At the r2SCAN+rVV10 level, a surface Mo atom (bonded to 10 Mo, and to Cl of the adsorbate; level with the adsorbate-free surface's top heavy atom; one of 4 alike) beside reacted AlMeCl2 (split into CH3Al (on Mo) and 2 × Cl (on Mo)) on bare Mo(110) (coverage 0.89 per nm²) (remark: other products may be lower) shows a shortest bond length Mo-Mo of 2.61 Å, a longest bond length Mo-Mo of 3.16 Å and a bond length Mo-Cl (to the adsorbate) of 2.54 Å.